Simulation summary

We ran DFT (r2SCAN) on a •As≡Ga3 center near the interface of HfO2 on GaAs(110) (1.2 Å into the GaAs from interface 2, the lower (110) face of GaAs against HfO2, total charge +1, reaction: As-H + H in a bond of the channel → bare As + H2) (remark: one path at one site in one model; the bonds that change differ from those named; the H2 is bound to the site; the end is hardly a minimum; the products have a lower arrangement; a lower spin state wasn't relaxed; only H's modes are counted, with one too many at the saddle; not checked against measurements) and found that its zero-point vibrational energy (ZPVE) correction to the forward barrier height, with H is -0.051 eV, its ZPE correction to the forward barrier (D) is -0.036 eV, its change in reverse barrier height due to zero-point energy, H case is -0.029 eV, its zero-point correction to the reverse barrier with deuterium is -0.020 eV, its change in reaction energy due to zero-point energy, for hydrogen is -0.022 eV and its ZPE correction to the reaction energy (D) is -0.016 eV.

We ran DFT (r2SCAN) on a trivalent silicon defect bonded to three oxygen atoms near the interface of SiO2 on the polar faces of 4H-SiC (4.6 Å into the amorphous SiO2 from interface 1, the Si face, (0001), of 4H-SiC against SiO2, total charge +1, reaction: Si-H + H on an anion → bare Si + H2) (remark: one path at one site in one model; the bonds that change differ from those named; only H's modes are counted; the same calculation in HSE06 missed its lab check) and found that its zero-point vibrational energy (ZPVE) correction to the forward barrier height, with H is -0.152 eV, its ZPE correction to the forward barrier (D) is -0.107 eV, its change in reverse barrier height due to zero-point energy, H case is 0.076 eV, its zero-point correction to the reverse barrier with deuterium is 0.053 eV, its change in reaction energy due to zero-point energy, for hydrogen is -0.227 eV and its ZPE correction to the reaction energy (D) is -0.161 eV.

We ran DFT (r2SCAN) on an O vacancy near the interface of amorphous HfO2 on amorphous In3GaZn2O8 (6.0 Å into the amorphous HfO2 from interface 2, total charge 0, reaction: the O vacancy + H2 → 2 H on its cations) (remark: one path at one site in one model; an end point may not be fully relaxed; may include a change elsewhere in the stack; only H's modes are counted; not checked against measurements) and found that its zero-point vibrational energy (ZPVE) correction to the forward barrier height, with H is -0.103 eV, its ZPE correction to the forward barrier (D) is -0.073 eV, its change in reverse barrier height due to zero-point energy, H case is -0.097 eV, its zero-point correction to the reverse barrier with deuterium is -0.069 eV, its change in reaction energy due to zero-point energy, for hydrogen is -0.005 eV and its ZPE correction to the reaction energy (D) is -0.004 eV.

We ran DFT (r2SCAN) on a regular Ga-O bond near the interface of amorphous HfO2 on amorphous InGaZnO4 (1.4 Å into the amorphous InGaZnO4 from interface 2, total charge 0, reaction: among the atoms of Ga-O + H2, a step that breaks Ga-O and H-H and forms Ga-O, In-H, Zn-O and O-H) (remark: one path at one site in one model; a more direct path may be much lower; only H's modes are counted; not checked against measurements) and found that its zero-point vibrational energy (ZPVE) correction to the forward barrier height, with H is -0.041 eV, its ZPE correction to the forward barrier (D) is -0.029 eV, its change in reverse barrier height due to zero-point energy, H case is -0.093 eV, its zero-point correction to the reverse barrier with deuterium is -0.066 eV, its change in reaction energy due to zero-point energy, for hydrogen is 0.052 eV and its ZPE correction to the reaction energy (D) is 0.037 eV.